First-principles data

* protactinium tetrachloride (100) surface (#141), Cl termination above PaCl$_{2}$: r²SCAN+rVV10 outer atoms move out from slab middle (Cl) -0.22 Å
* Yb(H$_{2}$PO$_{2}$)$_{3}$ (100) surface (#12), H termination above 2 H, H and P: r²SCAN+rVV10 outer atoms move out from slab middle (H) -0.01 Å
* SrBiS$_{2}$F (001) surface (#129), S termination above Bi: r²SCAN+rVV10 outer atoms move out from slab middle (S) -0.10 Å
* RbVP$_{2}$S$_{7}$ (10$\bar{1}$) surface (#5), S termination above P, S, S and RbVS: r²SCAN+rVV10 outer atoms move out from slab middle (S) -1.16 Å
* YScZnGa (110) surface (#216), YScZnGa termination above YScZnGa: r2SCAN outer atoms move out from slab middle (Sc) -0.07 Å, outer atoms move out from slab middle (Ga) -0.05 Å, outer atoms move out from slab middle (Y) 0.15 Å, outer atoms move out from slab middle (Zn) -0.04 Å
* CaTi$_{2}$F$_{10}$ (100) surface (#5), 2 F termination above CaTi$_{2}$F$_{6}$: r2SCAN outer atoms move out from slab middle (F) 0.02 Å
* L-LiTa$_{3}$O$_{8}$ (001) surface, O termination above O: r2SCAN outer atoms move out from slab middle (O) 0.02 Å
* Zr$_{8}$Si (101) surface (#139), half a plane of Zr$_{2}$Si termination above 3 Zr: r2SCAN outer atoms move out from slab middle (Zr) -0.20 Å, outer atoms move out from slab middle (Si) -0.33 Å